Computed values

Compound & Symmetry & Method & Refractive index at long wavelengths & Electronic permittivity & Refractive index at 589 nm & Birefringence at long wavelengths & Birefringence at 589 nm & Abbe number \\
\hline
Al1 Cd1 La3 S7 & #173 & r2SCAN shifted to the HSE06 gap & 2.48 & 6.13 & 2.61 & 0.010 & 0.010 & 14 \\
K1 O4 Pu1 & #15 & r2SCAN shifted to the HSE06 gap & 2.07 & 4.29 & 2.18 & 0.202 & 0.232 & 12 \\